r2SCAN with HSE06 band edges run on zinc-blende ZnS, Ru interstitial defect (Ruᵢ), using elemental reference phases for the atomic chemical potentials (remark: a lower state may be missing; not checked against measurements) finished: formation energy with Fermi level in mid gap = 3.77 eV, most stable charge with Fermi level in mid gap = 1 e
PBEsol ΔSCF on HSE06 geometries run on a-ZrO₂/a-Al₂O₃ stack, O atom (bonded to 3 Zr at 2.06 to 2.29 Å; 3.2 Å from the defect's centre; 5.8 Å into the amorphous ZrO2 from the other interface) at an O vacancy (charge +1; spin moment 1 μB; 5.7 Å into the amorphous ZrO2 from the interface) in a stack (remark: atoms' shifts narrowly missed their lab check; one small model of the interface) finished: initial-state part of the O 1s shift (relative to the same atom without the defect) = 0.14 eV, final-state (screening) part of the O 1s shift (relative to the same atom without the defect) = -0.05 eV
HSE06 ΔSCF on r2SCAN+rVV10 geometries run on α-cristobalite SiO2(101) with 4.9 single silanols per nm², O atom (in H2IO3Si; bonded to O and Si) of the adsorbed product of the step O-SiH2I* + O3 → O-SiHI(OOOH)* (earlier: SiH2I2 binds at O-H and loses I as HI), coverage 0.61 per nm² (remark: its lab check passed, but had no case like this; the product may have lower forms) finished: core-level O 1s binding energy (from the vacuum level of the adsorbate-free surface, calibrated to one measured line) = 539.07 eV, core-level O 1s binding-energy shift (relative to the substrate's own line) = 1.11 eV
r2SCAN+rVV10 run on hydroxylated wurtzite ZnO(0001), with 5.6 bridging OH per nm², surface Zn atom (bonded to 3 O, and to N of the adsorbate; 1.4 Å below the adsorbate-free surface's top heavy atom; one of 2 alike) beside intact adsorbed N2H4, coverage 0.92 per nm² (remark: the slab has an unscreened polarization field; a bond of the surface opens) finished: shortest bond length Zn-O = 1.94 Å, longest bond length Zn-O = 1.97 Å, bond length Zn-N (to the adsorbate) = 2.13 Å
r2SCAN on r2SCAN+rVV10 geometries run on amorphous silicon oxycarbide with 9% C and no H (modelled as Si42C10O64), reaction Si-O + HBr → Si-Br + H-O of one molecule with one Si-O bond, at one 1.63 Å bond picked as typical, with the attacked Si bonded to 4 O, and the leaving O to 2 Si at an angle of 134° to the bond (remark: barely checked against measurements; the glass is a bond-switching model; probably about 0.2 eV too low, to judge by coupled cluster on molecules; the attacked bond doesn't fully break) finished: transition-state energy (relative to the free gas and the empty glass) = 2.27 eV, activation barrier (from the molecule's lowest state beside the bond) = 2.33 eV
r2SCAN-D4/SMD//B3LYP-D4 with no outer waters and a literature proton hydration energy run on reaction [Bi(C₆H₅O₇)(H₂O)₄](aq) ⇌ [Bi(C₆H₄O₇)(H₂O)₃]⁻(aq) + H₂O + H⁺(aq), ligand, in any protonation state: citrate (remark: the same calculation in ωB97M-V/SMD missed its lab check; the method's mean absolute error on like measurements is 4.0 log units) finished: pKa at 25 °C = 6.4
DD-PBE0 on HSE06 geometries run on wurtzite GaN, Mn–Be defect pair (Mn_Ga–Beᵢ), charge +1, spin 5/2, about Cs symmetry, nucleus: Ga with 4 N at 1.91 to 1.96 Å, 3.18 Å from the atom with the most spin, mean of 2 alike finished: quadrupole coupling eQVzz/h of ⁶⁹Ga = 9.78 MHz, net spin on the atom (in its Voronoi cell) = 0.009 electrons
BEEF-vdW on rescaled rev-vdW-DF2 geometries run on migration of atomic nitrogen into the Ru(101̄5) stepped surface, 1.0 N atoms/nm², from the lowest-energy site within 2.15 Å below the surface to the lowest-energy site at a depth of 2.15–4.3 Å (remark: not checked against measurements; not the effective barrier, as the route passes a lower minimum that would trap the atom) finished: energy of the saddle point relative to the starting site (without zero-point energy) = 2.41 eV
PBEsol ΔSCF on r2SCAN+rVV10 geometries run on hydroxylated bixbyite In2O3(111), with 3.4 bridging OH per nm², F atom (in F5Mo; bonded to Mo; accepting an H bond from O; one of 4 alike) of reacted MoF6 (split into F5MoO (with O from the slab, on In) and F (on In)), coverage 0.56 per nm² (remark: its lab check passed, but had no case like this; other products may be lower; less sure, as electrons probably drifted into a level that the hole pulls down) finished: core-level F 1s binding energy (from the vacuum level of the adsorbate-free surface, calibrated to one measured line) = 689.91 eV
PBE0-D3(BJ) on r2SCAN+rVV10 geometries run on non-crystalline GeSe₂, one Kr atom (remark: not checked against measurements; a learned potential made the glass; in some cells counted from a lower form of the glass, or one of the path's saddles is unconfirmed, so the barrier may be too low) finished: barrier to diffusion (highest point of the easiest path through the glass, relative to the lowest site, median over 5 cells) = 1.07 eV
RPBE + harmonic transition-state theory on rescaled r2SCAN geometries and vibrations run on TaSi₂ (P6₂22), O hopping between interstitial positions, fastest diffusion direction, in the (001) plane, p(H₂O) = p(H₂) = 1 bar, assuming a dilute solution and no compound formation (remark: not checked against measurements; reaching this path from the most stable site may cost more) finished: log10 of the permeability in atoms/(m s) (100 °C) = -20.8, log10 of the permeability in atoms/(m s) (400 °C) = -2.5, log10 of the permeability in atoms/(m s) (800 °C) = 6.2
DFT-r2SCAN run on a-InGaZnO (In:Ga:Zn = 1:3:6), O atom (bonded to 4 Zn; 3.94 Å from the defect) at an O vacancy (charge +2; the missing O was bonded to 1 Ga and 3 Zn; nearest metals Zn at 2.2 Å, Ga at 2.3 Å, Zn at 2.5 Å, Zn at 2.6 Å and Ga at 3.1 Å) (remark: not checked against measurements; a learned potential made the glass; includes a lasting rearrangement of the glass; without the cell's charged background, about 0.2 eV higher per unit of positive charge; with the core hole its sign may differ) finished: initial-state O 1s binding-energy shift (relative to its element's mean in the defect-free film) = -0.20 eV, initial-state O 1s binding-energy shift (relative to the same atom without the defect) = 0.25 eV
r2SCAN on r2SCAN+rVV10 geometries run on bare Cu(111), I atom (bonded to H, and to Cu of the surface) of intact adsorbed HI, coverage 1.14 per nm² (remark: at best metastable, as a reacted form is lower) finished: Bader charge of I (ground state) = 0.12 e, Bader charge of I (with the core hole, counting its charge) = 0.32 e, adsorbate's gain of Bader electrons with the core hole (which overstates the charge transfer) = 0.77
TASK run on O on N's site with added H near the interface of Al2O3 on GaN(0001), at a depth of 0.9 Å in GaN, measured from interface 1 between its Ga face (0001) and Al₂O₃ (remark: one site in one model; the same calculation in HSE06 missed its lab check) finished: transition level above valence band of GaN (+2/0) = 2.27 eV
HSE06 on r2SCAN geometries run on amorphous Ga-Zn-O with Ga:Zn = 1:5, O atom (bonded to 1 Ga and 3 Zn; 3.69 Å from the defect) at an O vacancy holding two H (charge +2; as one H on metal and a hydroxyl; the missing O was bonded to 1 Ga and 3 Zn; nearest metals Ga at 1.7 Å, Zn at 2.1 Å, Zn at 2.1 Å, Zn at 2.3 Å and Zn at 3.4 Å) (remark: such values missed their lab check; a learned potential made the glass) finished: quadrupole coupling C_Q of ¹⁷O = 2.44 MHz
DD-RSH-CAM run on Mg₃CdTe₄ (P4̄3m), C dopant on a Cd site (CCd), ordered alloy (remark: spin-orbit coupling matters here, and is left out) finished: transition level above valence band (-1/-2) = 2.85 eV, transition level below conduction band (-1/-2) = 0.51 eV
DFT-HSE06 run on Si-I, Al–Te defect pair (AlSi–TeSi), ground-state structure at each charge state q finished: lowest principal value of the elastic dipole (positive if it expands the crystal) (charge 0) = 6.1 eV, middle principal value of the elastic dipole (positive if it expands the crystal) (charge 0) = 11.5 eV, highest principal value of the elastic dipole (positive if it expands the crystal) (charge 0) = 11.5 eV
PBEsol ΔSCF on r2SCAN+rVV10 geometries run on hydroxylated m-HfO₂(001) at a bridging OH coverage of 7.6 nm⁻², surface Hf atom (bonded to 6 O and H; 1.1 Å below the adsorbate-free surface's top heavy atom) beside reacted B2H6 (rearranged), adsorbate coverage of 0.95 per nm² (remark: its lab check passed, but had no case like this; other products may be lower; less sure for a transition metal in a compound) finished: core-level Hf 4f7/2 binding-energy shift (relative to the substrate's own line) = 0.25 eV
DFT-r2SCAN run on zinc-blende BN, Ti–vacancy pair moving on the B sublattice, path: the lowest for long-range travel, charge -2 (remark: not checked against measurements) finished: migration barrier = 4.93 eV, migration volume (positive if pressure raises the barrier) = 1.1 Å³, slope of the migration barrier with tensile biaxial strain in the (001) plane (minimum over orientations) = -161 meV/%, slope of the migration barrier with tensile biaxial strain in the (001) plane (maximum over orientations) = 174 meV/%, slope of the migration barrier with tensile strain under uniaxial stress along [110] (minimum over orientations) = -198 meV/%, slope of the migration barrier with tensile strain under uniaxial stress along [110] (maximum over orientations) = 187 meV/%
B2GP-PLYP-D3(BJ)//ωB97X-D3(BJ) run on isolated-molecule dissociation TiCl₃(Me-amd) → TiCl₃ + Me-amd, Me-amd: N,N'-dimethylacetamidinato (remark: not checked against measurements) finished: bond dissociation energy at 0 K = 3.93 eV
r2SCAN+rVV10 run on O/Ir(100) with 0.9 O atoms nm⁻² adsorbed on the originally clean surface, 1.18 nm² slab cell (remark: from a provisional projection) finished: mean ICOHP of the intact back bonds to Ir before the modification (surface Ir bonded to 1 O of the added atoms) = -1.62 eV, mean ICOHP of the intact back bonds to Ir after the modification (surface Ir bonded to 1 O of the added atoms) = -1.39 eV
LAK on r2SCAN geometries run on amorphous In-Ga-O with In:Ga = 2:1, O atom (bonded to 2 In and 1 Ga; 1.89 Å from the defect) at interstitial H (charge +1; as a hydroxyl; nearest metals In at 2.5 Å, In at 2.7 Å, In at 2.7 Å, In at 2.8 Å and In at 2.9 Å) (remark: such values missed their lab check; a learned potential made the glass) finished: quadrupole coupling C_Q of ¹⁷O = 4.12 MHz
RPBE//rev-vdW-DF2 run on adlayer of acac on Al/Cu-terminated θ-CuAl2(101), 1.41 nm² cell, acac: acetylacetonate (remark: not checked against measurements; the surface itself rearranges) finished: mean formation energy per adsorbate (4.3 per nm², against CH4(g), H2O(g) and H2(g)) = 6.35 eV
DFT-HSE06 run on diamond (C), Al–Ge defect pair (AlC–GeC), ground-state structure at each charge state q (remark: the pair may not be bound) finished: change in formation energy at a hydrostatic volume change of -1.5% (charge -1, Fermi level at the valence band top) = 923 meV, change in formation energy at a hydrostatic volume change of +1.5% (charge -1, Fermi level at the valence band top) = -905 meV, change in formation energy at -2% biaxial strain in the (001) plane in the most favourable orientation (charge -1, Fermi level at the valence band top) = 2019 meV, change in formation energy at +2% biaxial strain in the (001) plane in the most favourable orientation (charge -1, Fermi level at the valence band top) = -2375 meV, change in formation energy at -1% strain under uniaxial stress along [110] in the most favourable orientation (charge -1, Fermi level at the valence band top) = 438 meV, change in formation energy at +1% strain under uniaxial stress along [110] in the most favourable orientation (charge -1, Fermi level at the valence band top) = -633 meV